[r2SCAN-L] LaPtAlSi2 (No. 107), neutral vacancy on the La sublattice (V_La), 45-atom cell: density of states within about 0.4 eV of the Fermi level = 0.335 states/eV per atom
[HLE17] ZrTaIr2 (P4/mmm), (110) surface, 4.2 Å film: density of states within about 0.2 eV of the Fermi level = 1.183 states/eV per atom
[LDA] Sn3Ge4 (No. 166), Al on the Ge site (Al_Ge) (site 2 of 4), 1 in 24: substitution energy = 0.4 eV
[HSE06] Hg3Mg6Se4S2Te3 (No. 8): density = 4.895 g/cm³, mean distance to the nearest neighbour = 2.589 Å, lattice constant a = 7.484 Å, lattice constant b = 12.97 Å, lattice constant c = 10.56 Å, β of the conventional cell = 90.03 °
[r2SCAN+D3(BJ)-ATM] NbWS2Te2 (No. 8), two-dimensional (2D) nanosheet, 1 layer: density of states within about 0.2 eV of the Fermi level = 0.601 states/eV per atom
[PBEsol] Cu11Sb3 (No. 6), neutral vacancy on the Cu sublattice (V_Cu) (site 2 of 11), 28-atom cell, Cu-rich: formation energy = 0.0 eV
[PET-OMat-S (machine-learned potential)] CoPtZn2 (110) (No. 225), 6.2 Å film: surface energy = 1.4 J/m2
[LDA] RbSbTe2 (No. 160), neutral F interstitial (F_i), 28-atom cell, from the pure elements (remark: doubtful: it includes the strain energy of another functional's geometry): formation energy = -3.0 eV
[HSE12s] TiPtSi2 (No. 31): density of states within about 0.4 eV of the Fermi level = 0.338 states/eV per atom
[LDA+SOC] Rb2CdF4 (No. 139): hole mass (harmonic mean over directions) = 0.980 m_e
[GAM] Sn4GeSi7 (No. 1) (remark: doubtful: the average over energy may be far from the value at the Fermi level itself, and can even change the other way): density of states within about 0.4 eV of the Fermi level = 0.066 states/eV per atom
[rMS-RPBEl] Y5Si3 (No. 193), Pt on the Si site (Pt_Si), 1 in 12: density of states within about 0.4 eV of the Fermi level = 0.658 states/eV per atom
[PBEsol] Hf3Ir2PdZnIn2 (No. 38): reflectance at 589 nm = 50.48 %, refractive index at 589 nm = 3.670, extinction coefficient at 589 nm = 2.799, refractive index at 193 nm = 1.351, extinction coefficient at 193 nm = 2.266
[BEEF-vdW] ordered PtS1.5Se0.5 (No. 11), two-dimensional (2D) nanosheet, 1 layer: ionization energy = 6.4 eV
[PBEsol] Ge13Si (R3), Al substituting for Ge (site 5 of 5), 1 in 52 (remark: doubtful): substitution energy = 0.3 eV
[r2SCAN] Cd5ZnS5Se (No. 8), neutral vacancy on the Cd sublattice (V_Cd) (site 2 of 5), 36-atom cell, from the pure elements: formation energy = 4.5 eV
[MACE-MPA-0 (machine-learned potential)] Mn4AlFeCo2C8 (No. 5): bulk modulus = 157 GPa
[PBEsol] K2Li2RhO4 (No. 12): bulk modulus = 79 GPa
[HSE06] In2GaP3 (P21), neutral P vacancy (next to 1 Ga and 3 In), 24-atom cell, from the pure elements (remark: doubtful: it includes the strain energy of another functional's geometry): formation energy = 2.9 eV
[HSE06] LuPdAl (10-10) (No. 189), 12.4 Å film (remark: doubtful): density of states within about 0.2 eV of the Fermi level = 0.532 states/eV per atom
[r2SCAN+rVV10] ilmenite-type CoMnO3, neutral Li interstitial (Li_i), 40-atom cell: net spin moment of the cell = 1 μB, largest spin moment on one atom = 2.707 μB
[HSE06] CdAl4SbAs3Se (No. 6): calculated band gap = 1.6 eV
[PBEsol] YFe2GeP (I4mm): formation energy = -0.9 eV/atom
[r2SCAN] FrRbCu2Te2 (010) (No. 8), 6.5 Å film: surface energy = 0.3 J/m2
[HSE06] MgAu2Ga (10-10) (No. 194), 7.6 Å film (remark: doubtful: it includes the strain energy of another functional's geometry): surface energy = 1.2 J/m2
[PBEsol] Zr10Ga2Cd3In (No. 42): formation energy = -0.3 eV/atom
[MACE-MPA-0 (machine-learned potential)] Co2ZnGe (110) (No. 123), 10.0 Å film: surface energy = 1.3 J/m2
[r2SCAN] Si4C3Ge (No. 38), neutral vacancy on the Ge sublattice (V_Ge), 32-atom cell: mean outward shift of the defect site's first shell of neighbours = -0.255 Å, largest shift of a host atom = 0.442 Å
[mTASK] YbOBr (No. 129), I on the Br site (I_Br), 1 in 8 (remark: doubtful; 4f levels left out): calculated widest gap near the Fermi level = 6.634 eV
[SG4] Ti3Nb3GeSi2 (P-62m), (10-10) surface, 17.7 Å film: work function = 4.1 eV
[optB88-vdW] IrPtGe4, thin (110)-oriented layer, about 8 Å thick, with Ru for the outermost Ir: density of states within about 0.2 eV of the Fermi level = 0.516 states/eV per atom
[SevenNet-l3i5 (machine-learned potential)] W5Ag (No. 65): volume = 16 Å³/atom